Task: estimate the r2SCAN on r2SCAN+rVV10 geometries result for an F atom (bonded to Ti of the surface) of intact adsorbed ClF3 on anatase TiO$_2$(001) hydroxylated to 4.7 terminal OH groups/nm² (coverage = 0.78/nm2) (remark: the real surface's full reconstruction is left out; partly dissociated, with a bond stretched by over 18%).
Answer: ground-state Bader charge of F -0.62 e, Bader charge of F with the core hole (hole charge included) 0.01 e and ΔN$_{Bader}$ of the adsorbate (core-hole state minus ground state, overestimates charge transfer) 0.29

Q: What does HSE06 give for an O vacancy near the interface of amorphous SiO2 on β-Ga2O3(-201) (1.7 Å into the β-Ga2O3 from interface 1, total charge 0, reaction: the O vacancy + H2 → 2 H on its cations) (remark: one path at one site in one model; not checked against measurements)?
A: The E$_{TS}$ − E$_{IS}$ is 0.87 eV, the barrier height for the reverse reaction is 2.05 eV and the energy difference between final and initial states, E$_f$ − E$_i$ is -1.18 eV.

Task: estimate the rev-vdW-DF2 result for the band of the scissor of OH2 bonded to La (one mode per cell) at the reacting site before the step La-O-H* + HfCl4 → La-O-HfCl3* + HCl (earlier: LaCp3 binds at O-H and loses Cp as CpH, then H2O replaces the grafted group's Cp with OH, releasing CpH (twice)) on (101) surface of α-cristobalite SiO$_2$ with 4.9 Q³ silanols/nm² (supercell cross-section 1.6 nm²) (remark: not checked against measurements; other bonds also changed, which the equation doesn't show).
Answer: absolute IR intensity A per cell (E-field perpendicular to the surface) 33 km/mol

Task: estimate the r2SCAN-D4//ωB97X-D3(BJ) result for the gas-phase dissociative electron attachment e⁻ + ScCp2(SiH3) → ScCp2⁻ + SiH3 (remark: not checked against measurements; a ground state's spin is unsure).
Answer: minimum energy thermochemically required for the reaction at 0 K 2.12 eV